{"compound": "hexagonal TiReSi(10-10) surface", "space_group": "P-62m", "system": "13.8 Å thick film", "method": "DFT (r2SCAN)", "remark": "doubtful: it includes the strain energy of another functional's geometry", "surface energy σ [J m⁻²]": 2.97}
{"compound": "hexagonal PdNiSi", "space_group": "P-62m", "method": "DFT-PBE", "lattice parameter a [Å]": 6.155, "cell parameter along the c axis [Å]": 3.504, "density ρ [g/cc]": 8.372, "avg. NN distance rNN [Å]": 2.380, "minimum interatomic distance [Å]": 2.336}
{"compound": "tetragonal HfNbC2(110) surface", "space_group": "P4/mmm", "system": "9.1 Å thick film", "method": "DFT (r2SCAN)", "avg. NN distance rNN [Å]": 2.197, "distance between the top and bottom atomic planes of the slab [Å]": 6.852, "minimum interatomic distance [Å]": 2.057}
{"compound": "α-Na2MoO4", "method": "hybrid DFT (HSE06)", "theoretical largest eigenvalue gap in the neighborhood of the Fermi level [eV]": 5.982, "theoretical HOMO-LUMO gap [eV]": 5.982, "experimental value": "optical gap 4.57 eV (absorption edge from [F(R)hv]^2 plot, UV-Vis diffuse reflectance)"}
{"compound": "C15 HfW2", "space_group": "Fd-3m", "system": "neutral O interstitial (O(i)), 24-atom supercell", "method": "DFT (r2SCAN)", "DOS within ~0.4 eV of EF [states/eV per atom]": 0.417}
{"compound": "monoclinic ordered In0.5Ga0.5Se", "space_group": "Pm", "system": "two-dimensional structure, 2 layers thick", "method": "CHGNet 0.3.0+D3(BJ) (machine-learned potential)", "energy of cleavage [J m⁻²]": 0.39}
{"compound": "tetragonal Hf2TiC3(001) surface", "space_group": "I4/mmm", "system": "13.5 Å thick film", "method": "DFT (r2SCAN)", "surface energy σ [J m⁻²]": 1.71}
{"compound": "tetragonal Ca4In2N", "space_group": "I41/amd", "system": "neutral In vacancy (V(In)), pure-element reservoirs, 28-atom supercell", "method": "DFT (r2SCAN)", "remark": "doubtful: it includes the strain energy of another functional's geometry", "defect formation enthalpy ΔHf [eV]": 2.26}
{"compound": "ZrTiSe4", "space_group": "P2/m", "system": "sheet, 2 layers", "method": "PBE+D3(BJ)", "work function Φ [eV]": 5.33}
{"compound": "tetragonal LiLaVO4(100) surface", "space_group": "P4/nmm", "system": "7.6 Å thick film", "method": "PET-OMat-S (machine-learned potential)", "surface energy σ [J m⁻²]": 0.76}
{"compound": "tetragonal LiLaBi2", "space_group": "P4/nmm", "method": "DFT (r2SCAN)", "DOS within ~0.2 eV of EF [states/eV per atom]": 0.276}
{"compound": "monoclinic SnPtSSe3", "space_group": "Pm", "method": "PET-MAD-S 1.6 (machine-learned potential)", "remark": "doubtful: it includes the strain energy of another functional's geometry", "formation energy per atom [eV atom⁻¹]": -0.43}